DFT results

| compound | system | theory | remark | result |
|---|---|---|---|---|
| amorphous mixed oxide of indium, gallium and zinc in the atomic proportions 4:2:3 | Zn atom (bonded to 3 O; to 4 O without the defect; 2.62 Å from the defect) at an O vacancy holding one H (charge +1; as H on metal; the missing O was bonded to 2 In and 2 Zn; nearest metals In at 2.0 Å, Zn at 2.2 Å, In at 2.3 Å, Zn at 2.6 Å and In at 3.4 Å) | DFT-r2SCAN | such values missed their lab check; a learned potential made the glass | quadrupole coupling C_Q of ⁶⁷Zn 54.5 MHz; field-gradient asymmetry η 0.35 |
| α-quartz SiO2(0001) with 9.7 geminal silanols per nm² | etch step (*O)2Si(OH)2 + HF(g) + H2O(g) → (*O)SiF(OH)2 + *OH + H2O(g) (HF breaking the Si-O back bond, with H2O as the proton's relay), 1.44 nm² cell | transition-state theory on RPBE//r2SCAN+rVV10 | r2SCAN+rVV10 missed its lab check on barriers; the products lie above the transition state | log10 of the rate constant of crossing the barrier in s⁻¹ (from the adsorbed state, 25 °C) -22.1; log10 of the rate constant of crossing the barrier in s⁻¹ (from the adsorbed state, 250 °C) -7.9; log10 of the rate constant of crossing the barrier in s⁻¹ (from the adsorbed state, 600 °C) -0.3 |